DFT results

At the r2SCAN+rVV10 level, TlF₄ (thallium fluoride) (space group C2/m, #12) shows a mdh* of 14 m0, a Nv at 300 K of 1.3e+21 per cm³ and a ΔE(VB1–VB2) of 0.00 eV.

According to DFT (r2SCAN), the Y-Sc-Cu compound YScCu₃ (space group Cmcm, #63) has a mean Y Bader volume of 15.5 Å3, a mean Sc Bader volume of 12.6 Å3 and a mean Cu Bader volume of 20.6 Å3.

At the r2SCAN+rVV10 level, EuPb2Bi (space group P4/mmm) shows a mean Eu Bader volume of 21.5 Å3, a mean Pb Bader volume of 31.4 Å3 and a mean Bi Bader volume of 35.1 Å3.

At the DFT (r2SCAN) level, Pr₅Si₄ (praseodymium silicide) (space group P4₁2₁2, #92) shows a minimum Si–Si interatomic distance of 2.44 angstrom and a shortest Pr–Si bond length of 3.00 angstrom.

At the DFT (r2SCAN) level, SrLa₂ZrO₆ (strontium lanthanum zirconium oxide) (space group R3, #146) shows a convex hull distance ΔE_hull of 67 meV/atom, a cohesive energy of 6.81 eV atom⁻¹ and a theoretical density of 5.73 g/cm3.

According to r2SCAN+SOC, CsYVBr₆ (cesium yttrium vanadium bromide) (space group P312, #149) has an orbital contribution to the V magnetic moment with spins oriented along the c axis of -0.008 Bohr magnetons and an orbital magnetic moment of vanadium with spins along [1 1̄ 0] of -0.008 Bohr magnetons.

At the DFT (r2SCAN) level, V2NiRh (space group I4/mmm) shows a wavelength at the reflectance minimum of 470 nm and a reflectance at the dip of 61 %.

At the DFT (r2SCAN) level, the Cr-Co-Ni compound Cr₂CoNi (space group Pmmm, #47) shows a max. atomic-sphere spin moment ms of 2.41 Bohr magnetons.